Calculated properties

Within r2SCAN+rVV10, MoCl5 adsorbed on a full inhibitor layer of butanethiol (bound by BuSH → C4H9S* + ½ H2; 5.0 per nm²) on Mo(110), with half a layer of O in threefold hollows (2×1) (1.82 nm² cell) (remark: the adsorbed precursor is ionized, so this holds only at about one per cell) is found to have a minimum Mo(molecule)–H(inhibitor) distance of 3.11 Å, a z(Mo, precursor) − z(top heavy atom, undisturbed layer) of 1.5 Å and a Bader charge of the adsorbate of -0.70 e. MoO2Cl2 adsorbed on a full inhibitor layer of butylsilane (bound by SiH3(nBu) → SiC4H11* + ½ H2; 5.6 per nm²), less one molecule per cell, on clean TiN(100) (simulation cell cross-section 1.78 nm²) was studied in r2SCAN+rVV10 (remark: it binds more strongly between the inhibitors), where its minimum Mo(molecule)–H(inhibitor) distance equals 3.34 Å, its z(Mo, precursor) − z(top heavy atom, undisturbed layer) equals 0.9 Å and its Bader charge of the adsorbate equals -0.19 e. Within r2SCAN+rVV10, MoO2Cl2 adsorbed on a full inhibitor layer of butanethiol (bound by BuSH → C4H9S* + ½ H2; 5.7 per nm²) on clean Ir(111) surface (simulation cell cross-section 1.59 nm²) is found to have a minimum Mo(molecule)–H(inhibitor) distance of 2.98 Å, a z(Mo, precursor) − z(top heavy atom, undisturbed layer) of 1.6 Å and a Bader charge of the adsorbate of -0.36 e.